Compound; Symmetry; Functional; Remark; Enthalpy of mixing ΔH_mix from the C2/m end members La2Ti2SiO9 and La2Ti2GeO9 [meV/atom]
La4Ti4SiGeO18; Cm; HSE06 hybrid DFT; doubtful: the cell and its end members may not have kept one structure; -0.537